According to r²SCAN+rVV10 with PBEsol's Born charges and ε∞, rock-salt MgO with 4 Ba for Mg in 16 formula units (one quasi-random cell, stress-free, space group P1, pseudocubic axes a ≤ b ≤ c, single domain at 0 K and fixed strain) (remark: this method missed its lab check; the rock-salt cell is probably only metastable; the rock-salt cell is partly reconstructed; r2SCAN+rVV10 misses the rise in permittivity seen in real (Be,Mg)O films) has a static dielectric constant εs (largest principal component) of 15.5.